compound; functional; remark; log10 of the effective first-order rate constant in s⁻¹ for 100 Pa of coreactant at 200 °C; log10 of the effective first-order rate constant in s⁻¹ for 100 Pa of coreactant at 300 °C; log10 of the effective first-order rate constant in s⁻¹ for 100 Pa of coreactant at 400 °C
gas-phase reaction PMe3 + H2O → PMe2(OH) + CH4; transition-state theory on ωB97M(2)//PBE0-D3(BJ); "not checked against measurements; the barrier from the reactants' complex may be much higher"; -30.4; -24.6; -20.4
gas-phase reaction MoOF4 + H2 → Mo(O)HF3 + HF; transition-state theory on ωB97M(2)//PBE0-D3(BJ); not checked against measurements; -14.1; -10.9; -8.6